Simulation summary

With an optimally tuned hybrid (PBE-based, with a spin-orbit correction), we obtain for F7 In1 Rb1 Tl3 (P1) a computed Eg^dir − Eg (optimally tuned hybrid) of 0.24 eV.
With HSE06, we obtain for ZnPt3O6 (Cmmm) a computed Eg^dir of 1.28 eV.
With r2SCAN+rVV10, we obtain for Ag1 As1 Hg2 S4 (Cm) a net magnetization of 0.0 μB per atom.
With HSE06, we obtain for K2 O10 S3 (C2) a computed band gap Eg of 7.2 eV.